Simulation summary

Formula & Symmetry & Functional & Remark & Average vF [10⁵ m/s] \\
\hline
orthorhombic Ta2SiGe & Amm2 & GGA-PBEsol & doubtful & 4.506 \\
cubic AuSnBi & F-43m & TM & - & 7.365 \\
ScLaAgCu & F-43m & GGA-PBEsol & doubtful & 2.836 \\
cubic NbAl & Fd-3m & r²SCAN & doubtful & 4.544 \\